DFT (r2SCAN) predicts that Cs4ZnCdSb2H2 (Pm, monoclinic) (remark: doubtful) has a mean electron mass of 0.41 m_e.
hybrid DFT (HSE06) gives BeZn3S4 (I-42m, tetragonal) a mean electron mass of 0.23 m_e.
DFT-PBEsol gives Mg6ZnHgSe6Te2 (Cm, monoclinic) a mean electron mass of 0.15 m_e.
DFT (r2SCAN) gives Rb3KThSe4 (P1, triclinic) a mean electron mass of 0.53 m_e.
r²SCAN+rVV10 predicts that wolframite-type MgMoO4 (P2/c, monoclinic) has a mean electron mass of 1.80 m_e.
DFT-PBEsol gives SnSi3O8 (Immm, orthorhombic) a mean electron mass of 0.34 m_e.
DFT (r2SCAN) gives AgGaSeSO8 (Cm, monoclinic) a mean electron mass of 0.49 m_e.
r²SCAN-L gives B4PN3 (Imm2) a mean electron mass of 0.47 m_e.
DFT-PBEsol gives Mg2Ge2P3Sb (C2, monoclinic) a mean electron mass of 0.19 m_e.
rVV10 gives AsSeCl (P63mc) a mean electron mass of 0.32 m_e.
DFT (r2SCAN) predicts that Pb3Sn2S2Te3 (Cm, monoclinic) (remark: doubtful: the gap is so narrow that the bands may be inverted) has a mean electron mass of 0.13 m_e.
DFT-PBEsol predicts that Cs2Tl3I4Br (C2/m, monoclinic) has a mean electron mass of 0.95 m_e.
HSE06+D3(BJ) predicts that an atomically thin sheet of WMo2S6 (Cm, monoclinic) (1 layer) has a mean electron mass of 0.35 m_e.
HSE12 gives CdCl2-type NiO2 a mean electron mass of 0.87 m_e.
rev-vdW-DF2 predicts that BiSbSSe2 (Cm, monoclinic) has a mean electron mass of 0.20 m_e.
DFT-PBEsol predicts that NaLiBe2As2 (P-3m1) has a mean electron mass of 0.37 m_e.
PBEsol+D3 predicts that ZnCdSn2O6 (R3, rhombohedral) has a mean electron mass of 0.16 m_e.
DFT-PBEsol gives Tl2MnBr4Cl2 (I4/mmm, tetragonal) a mean electron mass of 0.50 m_e.
DFT (r2SCAN) gives Li2TiTeO6 (R3, rhombohedral) (remark: doubtful) a mean electron mass of 1.25 m_e.
DFT (r2SCAN) gives Mg3ZnAg2F10 (Cm, monoclinic) a mean electron mass of 0.55 m_e.
hybrid DFT (HSE06) predicts that Zn4As5P3 (P1) has a mean electron mass of 0.47 m_e.
TASK gives Li2RaSnSe4 (I-42m, tetragonal) a mean electron mass of 0.59 m_e.
DFT-PBEsol predicts that Al3B3N3SbP2 (P31m, trigonal) has a mean electron mass of 0.28 m_e.
TASK gives TaVMo2O11 (R3m, rhombohedral) a mean electron mass of 0.95 m_e.